Calculated properties

Q: What does r2SCAN with semicore states give for an O atom (bonded to 2 Ga and 1 Zn at 1.84 to 1.96 Å) in non-crystalline In–Ga–Zn oxide with [In]:[Ga]:[Zn] = 1:1:4 (undefected host, quenched structure no. 5) (remark: such values missed their lab check; a learned potential made the glass)?
A: The quadrupole coupling C_Q of ¹⁷O is 4.65 MHz.